Simulation summary

compound  space group  case  expt.  functional  remark  result
FeGaI6  Cm, no. 8  -  -  DFT-r2SCAN  doubtful: it includes the strain energy of another functional's geometry  enthalpy of formation -0.6 eV per atom
MnGaSn  I4/mmm  spins alternating (001) planes  -  DFT-r2SCAN  -  net magnetic moment μ 0.0 μB/atom
CaN6  Fddd  -3.6% biaxial strain in the (100) plane, other dimensions held  -  DFT (LDA)  doubtful  direction-averaged hole mass mh (harmonic mean) 5.186 m0
Bi2S3  P31c, no. 159  -  Bi2S3 (phase not stated): band gap = 1.3 eV (direct, approximate)  DFT-HSE06  -  calculated bandgap energy 1.7 eV
CaSO  Imm2, no. 44  -  -  MS1  -  enthalpy of formation -1.9 eV per atom
Na2CaGe  Fm-3m, no. 225  -  -  DFT-HSE06  -  calculated bandgap energy 0.2 eV
C5H5BrClN  Pca21, no. 29  at 0.5 GPa  -  PET-OMat-S+D3(BJ) (machine-learned potential)  -  wavenumber of the lowest-lying optical phonon at the Brillouin zone centre (negative if imaginary) 23.55 cm^-1
ScCoNiGe2  I-4m2, no. 119  -  -  SevenNet-0 (machine-learned potential)  -  G_VRH 26.38 GPa; E_VRH 74.24 GPa; c11 152.9 GPa; c12 110.3 GPa; c13 127.0 GPa; c33 180.6 GPa